First-principles data

r²SCAN gives triclinic ordered Na0.5Li0.5MoS2 (#2) a total magnetic moment per atom of 0.0 Bohr magnetons per atom.
r²SCAN predicts that CuInTe2 (I-42d) has a total magnetic moment per atom of 0.0 Bohr magnetons per atom.
r²SCAN gives orthorhombic Sc2Rh3Ge5 (#36) a total magnetic moment per atom of 0.0 Bohr magnetons per atom.
r²SCAN gives Ge (P6/mmm) a total magnetic moment per atom of 0.0 Bohr magnetons per atom.
r²SCAN predicts that hexagonal Th2NiP2 (#194) has a total magnetic moment per atom of 0.0 Bohr magnetons per atom.
r²SCAN predicts that orthorhombic Mn2FeCo3Si3 (#38) has a total magnetic moment per atom of 1.3 Bohr magnetons per atom.
GGA-PBE gives monoclinic Ca2ScTaO6 (#14) a total magnetic moment per atom of 0.0 Bohr magnetons per atom.
r²SCAN+U gives orthorhombic Ce3AcTe2F8 (#26) (remark: the magnetic order is undecided) a total magnetic moment per atom of 0.2 Bohr magnetons per atom.
GGA-PBE predicts that hexagonal NbFe6Ge4Si2 (#191) has a total magnetic moment per atom of 0.0 Bohr magnetons per atom.
r²SCAN+D4 predicts that P14S6 (Cm) has a total magnetic moment per atom of 0.0 Bohr magnetons per atom.
GGA-PBE gives BaPt2Cd4 (P42/mnm) a total magnetic moment per atom of 0.0 Bohr magnetons per atom.
GGA-PBE gives monoclinic BaSbS2I (#15) a total magnetic moment per atom of 0.0 Bohr magnetons per atom.
r²SCAN+rVV10 gives NHCl4 (P-1) a total magnetic moment per atom of 0.0 Bohr magnetons per atom.
HSE gives orthorhombic LaWN3 (#33) a total magnetic moment per atom of 0.0 Bohr magnetons per atom.
r²SCAN+rVV10 gives cubic RbSnI3 (#198) a total magnetic moment per atom of 0.0 Bohr magnetons per atom.
r²SCAN gives TlBiF6 (R-3) a total magnetic moment per atom of 0.0 Bohr magnetons per atom.
r²SCAN+rVV10 gives orthorhombic BeBrF (#20) a total magnetic moment per atom of 0.0 Bohr magnetons per atom.
HSEsol predicts that tetragonal NaMgSb (#129) has a total magnetic moment per atom of 0.0 Bohr magnetons per atom.
r²SCAN+rVV10 gives Cs2NaRhI6 (Fm-3m) a total magnetic moment per atom of 0.0 Bohr magnetons per atom.
GGA-PBE predicts that Sc5Sn3 (P63/mcm) has a total magnetic moment per atom of 0.0 Bohr magnetons per atom.
HSE gives K3BeF5 (P-43m) a total magnetic moment per atom of 0.0 Bohr magnetons per atom.
r²SCAN gives orthorhombic Ti2Sn3 (#64) a total magnetic moment per atom of 0.0 Bohr magnetons per atom.
r²SCAN+rVV10 gives KNdSiS4 (P21) (remark: 4f moments left out) a total magnetic moment per atom of 0.0 Bohr magnetons per atom.
r²SCAN gives monoclinic GdPd3As2 (#12) (remark: the magnetic order is undecided) a total magnetic moment per atom of 0.0 Bohr magnetons per atom.
r²SCAN0 gives tetragonal InPS4 (#82) a total magnetic moment per atom of 0.0 Bohr magnetons per atom.
GGA-PBE gives cubic Os3Al3Si4 (#229) a total magnetic moment per atom of 0.0 Bohr magnetons per atom.
r²SCAN+rVV10 predicts that triclinic NbI3Br2 (#2) has a total magnetic moment per atom of 0.0 Bohr magnetons per atom.
r²SCAN+rVV10 gives Cs2Co2Se2Cl (I4/mmm) (remark: the magnetic order is undecided) a total magnetic moment per atom of 0.7 Bohr magnetons per atom.
r²SCAN gives orthorhombic Mg2CdBi2 (#60) a total magnetic moment per atom of 0.0 Bohr magnetons per atom.
r²SCAN0 predicts that monoclinic Al2SiO5 (#4) has a total magnetic moment per atom of 0.0 Bohr magnetons per atom.
vdW-DF3-opt2 predicts that hexagonal Ge2Sb2Te5 (#164) has a total magnetic moment per atom of 0.0 Bohr magnetons per atom.
r²SCAN+U+rVV10 gives rhombohedral MnScAlO4 (#160) a total magnetic moment per atom of 0.0 Bohr magnetons per atom.